Calculated properties

According to DFT (r2SCAN), substitutional Co on the Si site at the Si-terminated CoSi2(111)/Ti(0001) coincidence interface (one antisite atom per 0.86 nm², matched at 7:12 surface cells, rotated by 10.9°, Ti strained by -2.2% and -2.2%) (remark: not checked against measurements; an idealized interface, with no sites tried inside the Ti; the partner has distorted; the host has moments that may be an artifact; the interface was relaxed in a higher electronic state; the conductor would break within itself first) has a free-surface segregation energy of an antisite atom from a substitutional site in bulk CoSi2 to the CoSi2 fracture surface (negative if bound) of -0.94 eV.